DFT results

We ran r²SCAN on ZrRh2Si2 in I4/mmm (remark: metallic, and in good metals electrons carry most of the heat) and found that its B/G is 1.96, its longitudinal speed of sound is 6.65 km/s, its transverse sound velocity is 3.67 km/s, its Debye-averaged speed of sound is 4.09 km/s, its Debye temperature is 491 K and its minimum lattice thermal conductivity κ<sub>min</sub> is 1.3 W m-1 K-1.
When orthorhombic ordered Mg<sub>0.5</sub>Zn<sub>0.5</sub>Te in Pmn2<sub>1</sub> is calculated with r2SCAN+rVV10, the B/G is 2.57, the longitudinal speed of sound is 3.80 km/s, the transverse sound velocity is 1.92 km/s, the Debye-averaged speed of sound is 2.16 km/s, the Debye temperature is 205 K and the minimum lattice thermal conductivity κ<sub>min</sub> is 0.43 W m-1 K-1.
We ran r2SCAN+rVV10 on trigonal Nb<sub>3</sub>SeIBr<sub>3</sub>Cl<sub>3</sub> in P3m1 and found that its B/G is 1.76, its longitudinal speed of sound is 3.20 km/s, its transverse sound velocity is 1.82 km/s, its Debye-averaged speed of sound is 2.02 km/s, its Debye temperature is 204 K and its minimum lattice thermal conductivity κ<sub>min</sub> is 0.44 W m-1 K-1.
When BaCaAg2Bi2 in P-3m1 is calculated with r2SCAN+rVV10 (remark: metallic, and in good metals electrons carry most of the heat), the B/G is 1.67, the longitudinal speed of sound is 3.21 km/s, the transverse sound velocity is 1.85 km/s, the Debye-averaged speed of sound is 2.06 km/s, the Debye temperature is 199 K and the minimum lattice thermal conductivity κ<sub>min</sub> is 0.41 W m-1 K-1.
We ran r²SCAN on hexagonal ordered Sr<sub>0.5</sub>Ca<sub>0.5</sub>Cu<sub>2</sub>Al in P-6m2 (remark: metallic, and in good metals electrons carry most of the heat) and found that its B/G is 1.86, its longitudinal speed of sound is 4.80 km/s, its transverse sound velocity is 2.68 km/s, its Debye-averaged speed of sound is 2.99 km/s, its Debye temperature is 327 K and its minimum lattice thermal conductivity κ<sub>min</sub> is 0.76 W m-1 K-1.
When cubic HfCoPtZn in F-43m is calculated with r²SCAN (remark: metallic, and in good metals electrons carry most of the heat), the B/G is 2.80, the longitudinal speed of sound is 4.35 km/s, the transverse sound velocity is 2.14 km/s, the Debye-averaged speed of sound is 2.40 km/s, the Debye temperature is 289 K and the minimum lattice thermal conductivity κ<sub>min</sub> is 0.78 W m-1 K-1.
When rhombohedral Ti<sub>8</sub>C<sub>4</sub>O<sub>3</sub>N in R-3m is calculated with r²SCAN (remark: metallic, and in good metals electrons carry most of the heat), the B/G is 1.52, the longitudinal speed of sound is 9.55 km/s, the transverse sound velocity is 5.65 km/s, the Debye-averaged speed of sound is 6.26 km/s, the Debye temperature is 867 K and the minimum lattice thermal conductivity κ<sub>min</sub> is 2.5 W m-1 K-1.
We ran r²SCAN on Sr2AgRuO6 in R3 and found that its B/G is 3.27, its longitudinal speed of sound is 4.87 km/s, its transverse sound velocity is 2.27 km/s, its Debye-averaged speed of sound is 2.56 km/s, its Debye temperature is 322 K and its minimum lattice thermal conductivity κ<sub>min</sub> is 0.94 W m-1 K-1.
We ran r²SCAN on tetragonal Fe<sub>5</sub>GaGe<sub>2</sub> in I4/mmm (remark: metallic, and in good metals electrons carry most of the heat) and found that its B/G is 2.26, its longitudinal speed of sound is 5.17 km/s, its transverse sound velocity is 2.73 km/s, its Debye-averaged speed of sound is 3.05 km/s, its Debye temperature is 387 K and its minimum lattice thermal conductivity κ<sub>min</sub> is 1.1 W m-1 K-1.
When TaRh5Ga4 in P4/mmm is calculated with r²SCAN (remark: metallic, and in good metals electrons carry most of the heat), the B/G is 2.37, the longitudinal speed of sound is 5.49 km/s, the transverse sound velocity is 2.85 km/s, the Debye-averaged speed of sound is 3.19 km/s, the Debye temperature is 395 K and the minimum lattice thermal conductivity κ<sub>min</sub> is 1.1 W m-1 K-1.
When orthorhombic AuGeSi in Amm2 is calculated with r²SCAN (remark: metallic, and in good metals electrons carry most of the heat), the B/G is 2.42, the longitudinal speed of sound is 3.84 km/s, the transverse sound velocity is 1.98 km/s, the Debye-averaged speed of sound is 2.22 km/s, the Debye temperature is 238 K and the minimum lattice thermal conductivity κ<sub>min</sub> is 0.56 W m-1 K-1.
We ran r²SCAN on Sr3HfGe2O9 in P-3m1 and found that its B/G is 1.53, its longitudinal speed of sound is 7.11 km/s, its transverse sound velocity is 4.20 km/s, its Debye-averaged speed of sound is 4.65 km/s, its Debye temperature is 606 K and its minimum lattice thermal conductivity κ<sub>min</sub> is 1.7 W m-1 K-1.
When MoCl3 in P-31c is calculated with r2SCAN+U+rVV10, the B/G is 1.69, the longitudinal speed of sound is 3.14 km/s, the transverse sound velocity is 1.81 km/s, the Debye-averaged speed of sound is 2.01 km/s, the Debye temperature is 207 K and the minimum lattice thermal conductivity κ<sub>min</sub> is 0.45 W m-1 K-1.
When orthorhombic Sc<sub>5</sub>Re<sub>2</sub>C<sub>7</sub> in Cmmm is calculated with r²SCAN (remark: metallic, and in good metals electrons carry most of the heat), the B/G is 1.62, the longitudinal speed of sound is 7.23 km/s, the transverse sound velocity is 4.21 km/s, the Debye-averaged speed of sound is 4.67 km/s, the Debye temperature is 604 K and the minimum lattice thermal conductivity κ<sub>min</sub> is 1.6 W m-1 K-1.
When monoclinic Na<sub>3</sub>Mn<sub>4</sub>Te<sub>6</sub> in C2/m is calculated with r2SCAN+rVV10 (remark: metallic, and in good metals electrons carry most of the heat), the B/G is 2.20, the longitudinal speed of sound is 2.76 km/s, the transverse sound velocity is 1.47 km/s, the Debye-averaged speed of sound is 1.64 km/s, the Debye temperature is 158 K and the minimum lattice thermal conductivity κ<sub>min</sub> is 0.33 W m-1 K-1.
We ran r²SCAN on hexagonal KYbO<sub>2</sub> in P6<sub>3</sub>/mmc and found that its B/G is 1.67, its longitudinal speed of sound is 5.00 km/s, its transverse sound velocity is 2.89 km/s, its Debye-averaged speed of sound is 3.20 km/s, its Debye temperature is 384 K and its minimum lattice thermal conductivity κ<sub>min</sub> is 0.97 W m-1 K-1.
When trigonal ScCo<sub>3</sub>Al<sub>2</sub> in P-3m1 is calculated with r²SCAN (remark: metallic, and in good metals electrons carry most of the heat), the B/G is 1.40, the longitudinal speed of sound is 6.56 km/s, the transverse sound velocity is 3.97 km/s, the Debye-averaged speed of sound is 4.39 km/s, the Debye temperature is 561 K and the minimum lattice thermal conductivity κ<sub>min</sub> is 1.5 W m-1 K-1.
When rhombohedral Sc<sub>4</sub>Ru<sub>2</sub>PdSn in R-3m is calculated with r²SCAN (remark: metallic, and in good metals electrons carry most of the heat), the B/G is 3.10, the longitudinal speed of sound is 5.09 km/s, the transverse sound velocity is 2.42 km/s, the Debye-averaged speed of sound is 2.72 km/s, the Debye temperature is 309 K and the minimum lattice thermal conductivity κ<sub>min</sub> is 0.80 W m-1 K-1.
When orthorhombic Ba<sub>2</sub>TbInSe<sub>5</sub> in Cmc2<sub>1</sub> is calculated with r2SCAN+rVV10, the B/G is 1.76, the longitudinal speed of sound is 3.50 km/s, the transverse sound velocity is 1.99 km/s, the Debye-averaged speed of sound is 2.21 km/s, the Debye temperature is 212 K and the minimum lattice thermal conductivity κ<sub>min</sub> is 0.43 W m-1 K-1.
When hexagonal BaSr<sub>2</sub>Ag<sub>6</sub> in P6/mmm is calculated with r²SCAN (remark: metallic, and in good metals electrons carry most of the heat), the B/G is 2.34, the longitudinal speed of sound is 3.14 km/s, the transverse sound velocity is 1.64 km/s, the Debye-averaged speed of sound is 1.83 km/s, the Debye temperature is 180 K and the minimum lattice thermal conductivity κ<sub>min</sub> is 0.39 W m-1 K-1.
We ran r²SCAN on tetragonal MgPt<sub>9</sub>Sn<sub>2</sub> in P4/mmm (remark: metallic, and in good metals electrons carry most of the heat) and found that its B/G is 2.89, its longitudinal speed of sound is 4.25 km/s, its transverse sound velocity is 2.07 km/s, its Debye-averaged speed of sound is 2.33 km/s, its Debye temperature is 276 K and its minimum lattice thermal conductivity κ<sub>min</sub> is 0.74 W m-1 K-1.
We ran r²SCAN on monoclinic ordered Ba<sub>0.5</sub>Sr<sub>1.5</sub>Zn in C2/m (remark: metallic, and in good metals electrons carry most of the heat) and found that its B/G is 2.93, its longitudinal speed of sound is 2.35 km/s, its transverse sound velocity is 1.14 km/s, its Debye-averaged speed of sound is 1.28 km/s, its Debye temperature is 109 K and its minimum lattice thermal conductivity κ<sub>min</sub> is 0.21 W m-1 K-1.
We ran r2SCAN+rVV10 on cubic cesium tin(IV) bromide and found that its B/G is 1.78, its longitudinal speed of sound is 2.41 km/s, its transverse sound velocity is 1.36 km/s, its Debye-averaged speed of sound is 1.52 km/s, its Debye temperature is 138 K and its minimum lattice thermal conductivity κ<sub>min</sub> is 0.27 W m-1 K-1.
When orthorhombic Y<sub>4</sub>SnCSb in Cmcm is calculated with r²SCAN (remark: metallic, and in good metals electrons carry most of the heat), the B/G is 1.71, the longitudinal speed of sound is 4.81 km/s, the transverse sound velocity is 2.76 km/s, the Debye-averaged speed of sound is 3.06 km/s, the Debye temperature is 308 K and the minimum lattice thermal conductivity κ<sub>min</sub> is 0.66 W m-1 K-1.